First-principles data

crystal  system  functional  remark  result
amorphous In-Ga-Zn-O (In:Ga:Zn = 4:1:1)  O atom (bonded to 2 In and 1 Ga; 3.28 Å from the defect) at interstitial H (charge -1; as a hydroxyl; nearest metals Zn at 2.4 Å, In at 2.6 Å, In at 2.7 Å, In at 3.0 Å and In at 3.3 Å)  LAK on r²SCAN geometries  such values missed their lab check; a learned potential made the glass; metals trap two of the electrons, and in HSE06 such forms are almost never as stable as charge +1; includes a lasting rearrangement of the glass  ¹⁷O QCC (C_Q) 4.62 MHz
indium gallium oxide (amorphous, 3 In per 1 Ga)  O atom (bonded to 3 In; 3.60 Å from the defect) at interstitial H (charge +1; as a hydroxyl; nearest metals Ga at 2.4 Å, In at 2.6 Å, In at 2.7 Å, In at 2.8 Å and In at 3.1 Å)  LAK on r²SCAN geometries  such values missed their lab check; a learned potential made the glass; the sign means little, as η is near 1  ¹⁷O QCC (C_Q) -4.39 MHz
amorphous In-Ga-Zn-O (In:Ga:Zn = 1:4:1)  O atom (bonded to 3 Ga; 3.82 Å from the defect) (the lower in coupling of 2 such) at an O vacancy holding two H (charge 0; as two H on metals; the missing O was bonded to 2 Ga and 1 Zn; nearest metals Ga at 1.8 Å, Ga at 2.4 Å, Zn at 2.6 Å, Ga at 3.0 Å and Ga at 3.6 Å)  LAK on r²SCAN geometries  such values missed their lab check; a learned potential made the glass; includes a lasting rearrangement of the glass  ¹⁷O QCC (C_Q) 5.20 MHz
amorphous In-Ga-Zn-O (In:Ga:Zn = 2:1:3)  O atom (bonded to 1 In and 3 Zn; 3.12 Å from the defect) at an O vacancy (charge +2; the missing O was bonded to 3 In and 1 Zn; nearest metals In at 2.3 Å, In at 2.3 Å, In at 2.4 Å, Zn at 2.8 Å and Zn at 3.3 Å)  HSE06 on r²SCAN geometries  such values missed their lab check; a learned potential made the glass  ¹⁷O QCC (C_Q) -1.93 MHz
amorphous In-Ga-Zn-O (In:Ga:Zn = 5:1:6)  O atom (bonded to 1 In and 3 Zn at 1.95 to 2.35 Å), sample 7, generated by quenching, no defect introduced  LAK on r²SCAN geometries  such values missed their lab check; a learned potential made the glass  ¹⁷O QCC (C_Q) 3.52 MHz
indium zinc oxide (amorphous, 1 In per 5 Zn)  O atom (bonded to 1 In and 3 Zn at 1.93 to 2.23 Å), sample 4, generated by quenching, no defect introduced  LAK on r²SCAN geometries  such values missed their lab check; a learned potential made the glass; the sign means little, as η is near 1  ¹⁷O QCC (C_Q) 2.30 MHz
amorphous In-Ga oxide (In:Ga = 1:5)  O atom (bonded to 3 Ga; 2.93 Å from the defect) at an O vacancy (charge +2; the missing O was bonded to 3 Ga; nearest metals Ga at 2.2 Å, Ga at 2.3 Å, Ga at 2.3 Å, Ga at 3.4 Å and In at 3.4 Å)  HSE06 on r²SCAN geometries  such values missed their lab check; a learned potential made the glass  ¹⁷O QCC (C_Q) 3.72 MHz
indium gallium oxide (amorphous, 2 In per 1 Ga)  O atom (bonded to 2 In and 1 Ga; 2.60 Å from the defect) at interstitial H (charge -1; as H on metal; nearest metals In at 1.9 Å, In at 2.3 Å, Ga at 3.0 Å, Ga at 3.1 Å and In at 3.2 Å)  r2SCAN  such values missed their lab check; a learned potential made the glass; usually not the lowest form at this charge  ¹⁷O QCC (C_Q) 4.04 MHz; η$_{Q}$ 0.29
amorphous In-Ga-Zn oxide (In:Ga:Zn = 1:2:1)  O atom (bonded to 1 In and 2 Ga; 3.56 Å from the defect) (the higher in coupling of 2 such) at an O vacancy holding two H (charge +2; as one H on metal and a hydroxyl; the missing O was bonded to 1 In, 1 Ga and 1 Zn; nearest metals Zn at 1.9 Å, Ga at 2.1 Å, In at 2.9 Å, Ga at 3.3 Å and Ga at 3.3 Å)  HSE06 on r²SCAN geometries  such values missed their lab check; a learned potential made the glass  ¹⁷O QCC (C_Q) 5.31 MHz
amorphous In-Ga-Zn-O (In:Ga:Zn = 2:3:1)  O atom (bonded to 1 In and 2 Ga at 1.83 to 2.11 Å), sample 4, generated by quenching, no defect introduced  LAK on r²SCAN geometries  such values missed their lab check; a learned potential made the glass  ¹⁷O QCC (C_Q) 6.26 MHz
a-Ga$_{2}$O$_{3}$  O atom (bonded to 3 Ga at 1.87 to 1.91 Å), sample 8, generated by quenching, no defect introduced  LAK on r²SCAN geometries  such values missed their lab check; a learned potential made the glass  ¹⁷O QCC (C_Q) 5.87 MHz
amorphous In-Ga-Zn-O (In:Ga:Zn = 3:2:1)  O atom (bonded to 3 In and 1 Zn; 3.02 Å from the defect) at an O vacancy (charge +2; the missing O was bonded to 1 In and 2 Ga; nearest metals Ga at 1.9 Å, Ga at 2.1 Å, In at 2.1 Å, In at 3.3 Å and Ga at 3.5 Å)  HSE06 on r²SCAN geometries  such values missed their lab check; a learned potential made the glass; includes a lasting rearrangement of the glass  ¹⁷O QCC (C_Q) 3.58 MHz